{"formula": "amorphous Ti60Si15C25", "case": "melt-quenched", "xc": "DFT (PBEsol)", "remark": "some light atoms bonded to each other; a learned potential made the glass", "density [g/cm³]": 4.53}
{"formula": "La/V co-substituted Pca2₁ HfO₂ (La on 3.12% of cation sites, V on 3.12% of cation sites)", "case": "zero pressure, one Hf₃₀LaVO₆₄ SQS", "xc": "r2SCAN+rVV10", "density [g/cm³]": 10.168, "effective polar phonon frequency [cm-1]": 286}
{"formula": "Ir", "sg": "Fm-3m", "case": "randomly placed S atoms on Ir sites, 2.9 per 100 lattice sites", "xc": "DFT (PBEsol)", "remark": "not fully relaxed", "density [g/cm³]": 22.0, "volume change from the perfect crystal with as many sites (uncertain by 0.5 points or more) [%]": 0.4}
{"formula": "monoclinic (P21/c) HfO2 with Sc on 6.25% of the cation sites and Mo on 3.12% of the cation sites", "case": "stress-free, one quasi-random Hf29Sc2MoO64 cell", "xc": "r2SCAN+rVV10", "density [g/cm³]": 9.719, "effective polar phonon frequency [cm-1]": 344}
{"formula": "amorphous Ir50Ta50", "case": "melt-quenched", "xc": "DFT (PBEsol)", "remark": "a learned potential made the glass", "density [g/cm³]": 19.0}
{"formula": "solid Ir(C10H16)(C5Me5) (C10H16 has SMILES CC1=C(C)C(C)C(C)=C1C)", "case": "molecular crystal, space group Pbca, 8 formula units per primitive cell, hypothetical packing copied from the Rh analogue", "xc": "rev-vdW-DF2", "density [g/cm³]": 1.678, "shortest lattice constant [Å]": 10.510, "middle lattice constant [Å]": 14.855, "longest lattice constant [Å]": 23.506}
{"formula": "solid Rh(C12H21Si)(C5H11Si)2 (C12H21Si has SMILES Cc1c(C)c([Si](C)(C)C)[c-](C)c1C, C5H11Si has SMILES [CH-]=C[Si](C)(C)C)", "case": "molecular P212121 phase with a 4-formula-unit primitive cell", "xc": "rev-vdW-DF2", "density [g/cm³]": 1.287, "shortest lattice constant [Å]": 9.871, "middle lattice constant [Å]": 12.704, "longest lattice constant [Å]": 20.362}
{"formula": "solid Sr(C17H29)2(thf) (C17H29 has SMILES CC(C)(C)c1cc(C(C)(C)C)[c-](C(C)(C)C)c1)", "case": "molecular crystal, space group P21/c, Z = 4 in the primitive cell, hypothetical structure based on the Ba analogue", "xc": "rev-vdW-DF2", "density [g/cm³]": 1.143, "lattice constant along the unique axis [Å]": 23.065}
{"formula": "wurtzite-type ZnO with sodium substituted on 16.7% and indium on 16.7% of the cation sites", "case": "zero pressure, one Zn₃₂Na₈In₈O₄₈ SQS", "xc": "r2SCAN+rVV10", "density [g/cm³]": 5.378}
{"formula": "Ta", "sg": "Im-3m, no. 229", "case": "Ir randomly substituted for Ta, defect-to-lattice-site ratio 12.0:100", "xc": "DFT (PBEsol)", "density [g/cm³]": 17.8, "volume change from the perfect crystal with as many sites (uncertain by 0.5 points or more) [%]": -3.1}
{"formula": "a-Ir₄₈Ta₁₂N₄₀", "case": "generated by melt quenching", "xc": "DFT (PBEsol)", "remark": "some light atoms bonded to each other; its elements have begun to separate, so it may depend on the cell's size; not fully relaxed; a learned potential made the glass", "density [g/cm³]": 14.5}
{"formula": "amorphous Ta45Al30N25", "case": "melt-quenched", "xc": "DFT (PBEsol)", "remark": "a learned potential made the glass", "density [g/cm³]": 10.8}
{"formula": "solid Ti(C5H4tBu)(C5H7N2)Cl2 (C5H7N2 has SMILES Cc1cc(C)[n-]n1)", "case": "molecular crystal, sp. gr. P-1, Z(primitive) = 2", "xc": "rev-vdW-DF2", "density [g/cm³]": 1.443, "lowest optical phonon wavenumber at Γ [cm-1]": 33}
{"formula": "Pca2₁ ZrO₂ with 6.25% Al on cation sites and 3.12% Cl on anion sites", "case": "zero pressure, one Zr₃₀Al₂O₆₂Cl₂ SQS", "xc": "r2SCAN+rVV10", "density [g/cm³]": 5.815, "effective polar phonon frequency [cm-1]": 291}
{"formula": "a-Ti₃₆Si₂₄N₄₀", "case": "generated by melt quenching", "xc": "DFT (PBEsol)", "remark": "not fully relaxed; a learned potential made the glass", "density [g/cm³]": 3.95}
{"formula": "a-Ru₃₆Ta₅₄N₁₀", "case": "generated by melt quenching", "xc": "DFT (PBEsol)", "remark": "a learned potential made the glass", "density [g/cm³]": 14.8}
{"formula": "TiSi2", "sg": "Fddd", "case": "randomly placed Pt atoms on Ti sites, 11.9 per 100 lattice sites, or 36% of the Ti sites", "xc": "DFT (PBEsol)", "remark": "many defects may have changed form on relaxing; a cell changed shape, which a film might not allow", "density [g/cm³]": 6.15, "volume change from the perfect crystal with as many sites (uncertain by 0.5 points or more) [%]": 2.3}
{"formula": "solid phase of BNH₃F₃", "case": "crystal type: molecular, space group: Pbca, formula units per cell: 8", "xc": "rev-vdW-DF2", "density [g/cm³]": 1.938, "shortest lattice constant [Å]": 7.918, "middle lattice constant [Å]": 7.964, "longest lattice constant [Å]": 9.224, "lowest optical phonon wavenumber at Γ [cm-1]": 53}
{"formula": "solid Ga2(CH2SiMe3)4(OSiMe3)2 (CH2SiMe3 has SMILES C[Si](C)(C)[CH2-])", "case": "molecular crystal, space group P-1, Z = 2 in the primitive cell, hypothetical structure based on the In analogue", "xc": "rev-vdW-DF2", "density [g/cm³]": 1.192}
{"formula": "wurtzite-type GaN with magnesium substituted on 8.33% and silicon on 8.33% of the cation sites", "case": "(0001) film, εxx = εyy = +2%, single SQS cell (Ga₄₀Mg₄Si₄N₄₈)", "xc": "r2SCAN+rVV10", "density [g/cm³]": 5.495, "effective polar phonon frequency (perpendicular to c) [cm-1]": 521, "effective polar phonon frequency (along c) [cm-1]": 515}
{"formula": "solid C6H17BClN (SMILES CC[N+]([BH2-]Cl)(CC)CC)", "case": "molecular P21 phase with a 2-formula-unit primitive cell", "xc": "rev-vdW-DF2", "density [g/cm³]": 1.186, "lattice constant along the unique axis [Å]": 10.599, "lowest optical phonon wavenumber at Γ [cm-1]": 53}
{"formula": "solid La(C11H20NO2)3 (C11H20NO2 has SMILES COCCN=C(C)C=C([O-])C(C)(C)C)", "case": "molecular crystal, space group P21/c, Z = 4 in the primitive cell, hypothetical structure based on the Gd analogue", "xc": "rev-vdW-DF2", "density [g/cm³]": 1.325, "lattice constant along the unique axis [Å]": 25.265}
{"formula": "wurtzite ZnO with Na on 8.33% of the cation sites and compensating vacancies on 4.17% of the O sites", "case": "stress-free, one quasi-random Zn44Na4O46 cell", "xc": "r2SCAN+rVV10", "density [g/cm³]": 5.330, "effective polar phonon frequency (perpendicular to c) [cm-1]": 390, "effective polar phonon frequency (along c) [cm-1]": 375}
{"formula": "polar orthorhombic (Pca21) HfO2 with Ba on 6.25% of the cation sites and Nb on 12.5% of the cation sites", "case": "stress-free, one quasi-random Hf26Nb4Ba2O64 cell", "xc": "r2SCAN+rVV10", "density [g/cm³]": 9.685, "effective polar phonon frequency [cm-1]": 286}